formula, space group, system, method, result
baddeleyite-type TiO2, P21/c, +3% uniaxial strain along [010], PET-OMat-S (machine-learned potential), strain energy per atom 6.561 meV/atom; uniaxial tensile stress (negative in compression) 7.067 GPa
NiCo2Ru, Cm, +4.5% biaxial (010) strain at constant perpendicular cell length, PET-OMat-S (machine-learned potential), strain energy per atom 57.01 meV/atom; mean in-plane stress (negative in compression) 16.28 GPa